Calculations on tetragonal In2TeSe4 (#87) with DD-RSH-CAM with spin-orbit coupling yield a theoretical DD-RSH-CAM minimum direct gap minus fundamental gap of 0.15 eV. Calculations on chalcopyrite SnMgAs2 with DD-RSH-CAM with spin-orbit coupling yield a theoretical DD-RSH-CAM minimum direct gap minus fundamental gap of 0.00 eV. With DD-RSH-CAM with spin-orbit coupling, we obtain for LaGaTeO6 (P-31c) a theoretical DD-RSH-CAM minimum direct gap minus fundamental gap of 0.06 eV. Calculations on orthorhombic ordered Mg0.75Cd0.25Se (#31) with DD-RSH-CAM with spin-orbit coupling yield a theoretical DD-RSH-CAM minimum direct gap minus fundamental gap of 0.00 eV. With DD-RSH-CAM with spin-orbit coupling, we obtain for ZrSnO4 (P2/c) a theoretical DD-RSH-CAM minimum direct gap minus fundamental gap of 0.06 eV. With DD-RSH-CAM with spin-orbit coupling, we obtain for Lu3AlO6 (R-3) a theoretical DD-RSH-CAM minimum direct gap minus fundamental gap of 0.17 eV. With DD-RSH-CAM with spin-orbit coupling, we obtain for orthopyroxene MgGeO3 a theoretical DD-RSH-CAM minimum direct gap minus fundamental gap of 0.00 eV. Calculations on orthorhombic SnAg2SrS4 (#23) with DD-RSH-CAM with spin-orbit coupling yield a theoretical DD-RSH-CAM minimum direct gap minus fundamental gap of 0.85 eV. Calculations on thortveitite (Sc2Si2O7) (#12) with DD-RSH-CAM yield a theoretical DD-RSH-CAM minimum direct gap minus fundamental gap of 0.09 eV. Calculations on pseudowollastonite-type SrGeO3 with DD-RSH-CAM with spin-orbit coupling yield a theoretical DD-RSH-CAM minimum direct gap minus fundamental gap of 0.05 eV. With DD-RSH-CAM with spin-orbit coupling, we obtain for monoclinic CuLa2S4 (#14) a theoretical DD-RSH-CAM minimum direct gap minus fundamental gap of 0.00 eV. With DD-RSH-CAM with spin-orbit coupling, we obtain for trigonal CaGe4O9 (#150) a theoretical DD-RSH-CAM minimum direct gap minus fundamental gap of 0.06 eV. Calculations on rhombohedral InNaS2 (#166) with DD-RSH-CAM with spin-orbit coupling yield a theoretical DD-RSH-CAM minimum direct gap minus fundamental gap of 0.23 eV. With DD-RSH-CAM with spin-orbit coupling, we obtain for alpha-La2S3 a theoretical DD-RSH-CAM minimum direct gap minus fundamental gap of 0.00 eV. With DD-RSH-CAM with spin-orbit coupling, we obtain for Ag2ZnSnS4 (I-42m) a theoretical DD-RSH-CAM minimum direct gap minus fundamental gap of 0.00 eV. Calculations on SrIn2S4 (Imma) with DD-RSH-CAM with spin-orbit coupling yield a theoretical DD-RSH-CAM minimum direct gap minus fundamental gap of 0.00 eV.